crystal; symmetry; theory; result
SrPdGeN; P4/nmm; r2SCAN; "orbital-resolved DOS at E_F for Sr 4d (eV⁻¹ per Sr atom) 0.15; orbital-resolved DOS at E_F for Pd 4d (eV⁻¹ per Pd atom) 0.16; orbital-resolved DOS at E_F for Ge 4s (eV⁻¹ per Ge atom) 0.042; orbital-resolved DOS at E_F for Ge 4p (eV⁻¹ per Ge atom) 0.32; orbital-resolved DOS at E_F for N 2p (eV⁻¹ per N atom) 0.21"
TbCo₄B; P6/mmm; r2SCAN; "orbital-resolved DOS at E_F for Tb 5d (eV⁻¹ per Tb atom) 0.29; orbital-resolved DOS at E_F for Co 3d (eV⁻¹ per Co atom) 0.60; orbital-resolved DOS at E_F for B 2p (eV⁻¹ per B atom) 0.23"